Calculated properties

| Compound | Case | Theory | Remark | Result |
|---|---|---|---|---|
| α-cristobalite SiO<sub>2</sub>(101) slab terminated by 4.9 single Si–OH groups per nm² of surface | etch step (*NH)Si(CH3)3 + HCl(g) → *NH2 + SiCl(CH3)3(g) (HCl breaking the last Si-N back bond), 1.63 nm² slab model | RPBE//r2SCAN+rVV10 | not checked against measurements | overall reaction energy (isolated reactants to isolated products) -0.70 eV; ΔE<sub>rxn</sub> from isolated reactants to adsorbed products (before desorption) -0.58 eV; desorption energy E<sub>des</sub> of the volatile product -0.12 eV |
| (2×2)-O/Ru(0001) (0.25 ML, hcp hollow) | O atom (in C12H9Co2O6; bonded to C; O-C 1.18 Å) of reacted dicobalt hexacarbonyl tert-butylacetylene (split into C12H9Co2O6 (on O and Ru) and H (on Ru)), at a coverage of 0.57/nm² | r2SCAN on r2SCAN+rVV10 geometries | other products may be lower | ground-state Bader charge of O -1.14 e; QTAIM charge of O in the presence of the core hole, including the hole's charge -0.75 e; change in adsorbate Bader electron population from the ground state to the core-hole state (overestimates electron transfer) 0.84 |
| baddeleyite-type hafnium oxide | Si<sub>Hf</sub>–V<sub>O</sub>, at the O site with 3 Hf neighbors (average distance 2.08 Å), spin moment 0 μB in the -2 charge state and 1 μB in the -3 charge state, with the -3 charge state in a metastable structure | DD-r2SCAN | a lower electronic state was found; it has rearranged away from the named sites; one charge is never the lowest (negative U); the host also self-traps holes; such values missed their lab check | free-to-bound emission linewidth at 0 K (hole capture in charge state -3) 0.46 eV |
| gaseous AlO(OH) | name: hydroxooxoaluminium | binary-encounter-Bethe (BEB) theory on G0W0 levels//ωB97X-D3(BJ) | not checked against measurements | total electron impact ionisation cross-section at 100 eV 6.78 Å²; total electron impact ionisation cross-section at 200 eV 5.56 Å²; total electron impact ionisation cross-section at 500 eV 3.35 Å²; total electron impact ionisation cross-section at 1000 eV 2.05 Å² |
| Ag(111) + 1.2 O/nm² (adsorbed on the bare surface) | A = 0.86 nm² per surface cell | r2SCAN+rVV10 | - | mean QTAIM charge of added oxygen bonded to 3 neighbouring Ag in an fcc hollow -0.94 e; mean O–Ag bond distance for O adsorbed in an fcc hollow and coordinated to 3 Ag 2.118 angstrom |
| borosilicate glass with an atomic ratio B:Si = 4:15 (modeled as Si<sub>30</sub>B<sub>8</sub>O<sub>72</sub>) | reaction Si-O + H2 → Si-H + H-O of one molecule with one Si-O bond, one typical bond, r = 1.63 Å, θ(Si–O–Si) = 124°, nearest neighbors of attacked Si: 4 O, of leaving O: 2 Si | r2SCAN+rVV10 | this method missed its lab check on reaction energies; the glass is a bond-switching model | overall reaction energy from the free gas molecule and guest-free glass to the product (negative if downhill) 1.39 eV |
| diffusion of thorium in bulk iridium | - | r2SCAN+rVV10 | the same calculation in r2SCAN missed its lab check | Q (formation + migration) 3.25 eV |
| gas-phase oxidative addition Rh(hfac)(CO)<sub>2</sub> + SiH<sub>2</sub>Cl<sub>2</sub> → RhH(SiHCl<sub>2</sub>)(hfac)(CO)<sub>2</sub> | hfac: hexafluoroacetylacetonate | transition-state theory with Eckart tunneling on PW6B95-D3(BJ)//ωB97X-D3(BJ) | the same calculation in ωB97M-V missed its lab check on rates; may be far slower at low pressure | log₁₀ of the rate coefficient in cm³ molecule⁻¹ s⁻¹ at 100 °C in the high-pressure limit -22.7; log₁₀ of the rate coefficient in cm³ molecule⁻¹ s⁻¹ at 200 °C in the high-pressure limit -21.2; log₁₀ of the rate coefficient in cm³ molecule⁻¹ s⁻¹ at 300 °C in the high-pressure limit -20.1; log₁₀ of the rate coefficient in cm³ molecule⁻¹ s⁻¹ at 400 °C in the high-pressure limit -19.4 |